| compound | space group | system | method | result |
|---|---|---|---|---|
| triclinic HfZrSn2Se8 | P-1, triclinic | - | r²SCAN | electronic DOS in a window of about ±0.4 eV centered on the Fermi energy 0.238 states/eV per atom |
| tetragonal SrPt2GaGe | P4/nmm, tetragonal | neutral interstitial Ga (Ga_i), 30-atom cell | GGA-PBEsol | electronic DOS in a window of about ±0.4 eV centered on the Fermi energy 0.455 states/eV per atom |
| B2 VRu | - | Ca incorporated on the vanadium sublattice (Ca_V), 25% Ca | MS2 | electronic DOS in a window of about ±0.4 eV centered on the Fermi energy 0.899 states/eV per atom |
| trigonal Au5Cu3Sn8 | P3m1, trigonal | Al incorporated on the Sn sublattice (Al_Sn) (site 6 of 8), 1 in 24 | rev-vdW-DF2 | electronic DOS in a window of about ±0.4 eV centered on the Fermi energy 0.343 states/eV per atom |
| Ba2TaRuO6 | P4/mmm | - | GGA-PBEsol | electronic DOS in a window of about ±0.4 eV centered on the Fermi energy 0.272 states/eV per atom; largest atomic spin magnetic moment 0.000 Bohr magnetons |
| hexagonal Mg3Hf3Zr | P6_3/m, hexagonal | neutral Zr on the Mg site (Zr_Mg), 28-atom cell | SCAN+rVV10 | electronic DOS in a window of about ±0.4 eV centered on the Fermi energy 0.839 states/eV per atom |
| γ-Ti3O5 | C2/c | Be substituting for O (site 1 of 3), 1 in 20 | HSEsol | electronic DOS in a window of about ±0.4 eV centered on the Fermi energy 0.232 states/eV per atom |
| trigonal Pd6NiAu2Sn6 | P3m1, trigonal | In incorporated on the Sn sublattice (In_Sn) (site 4 of 6), 1 in 18 | HSE | electronic DOS in a window of about ±0.4 eV centered on the Fermi energy 0.310 states/eV per atom |
| trigonal Sc3Ir3Ge2Si | P31m, trigonal | neutral missing Ge atom (V_Ge), 27-atom cell | rev-vdW-DF2 | electronic DOS in a window of about ±0.4 eV centered on the Fermi energy 0.482 states/eV per atom |
| tetragonal Sc2BiO2 | I4/mmm, tetragonal | - | r²SCAN | electronic DOS in a window of about ±0.4 eV centered on the Fermi energy 0.116 states/eV per atom |
| monoclinic Pd2Au5AgHg | Cm, monoclinic | - | r²SCAN | electronic DOS in a window of about ±0.4 eV centered on the Fermi energy 0.325 states/eV per atom; mixing enthalpy with respect to C2/m Pd2Au5Ag2 and C2/m Pd2Au5Hg2 2.257 meV/atom |
| rhombohedral Ti3GaC | R-3m, rhombohedral | Ge incorporated on the Ga sublattice (Ge_Ga), 1 in 7 | r2SCAN+SOC | electronic DOS in a window of about ±0.4 eV centered on the Fermi energy 0.666 states/eV per atom |
| orthorhombic Ca2CuO3 | Immm, orthorhombic | Bi incorporated on the Cu sublattice (Bi_Cu), 11.1% Bi | mBEEF | electronic DOS in a window of about ±0.4 eV centered on the Fermi energy 0.153 states/eV per atom |
| rhombohedral BiGaSnTe | R3m, rhombohedral | Si incorporated on the Sn sublattice (Si_Sn), 1 in 7 | r2SCAN+D3(BJ) | electronic DOS in a window of about ±0.4 eV centered on the Fermi energy 0.070 states/eV per atom |
| tetragonal MgYSn2 | I-42m, tetragonal | neutral Y on the Mg site (Y_Mg), 32-atom cell | HSE | electronic DOS in a window of about ±0.4 eV centered on the Fermi energy 0.234 states/eV per atom |
| orthorhombic WPt3 | Pmmn, orthorhombic | neutral W on the Pt site (W_Pt) (site 2 of 2), 32-atom cell | HISS | electronic DOS in a window of about ±0.4 eV centered on the Fermi energy 0.416 states/eV per atom |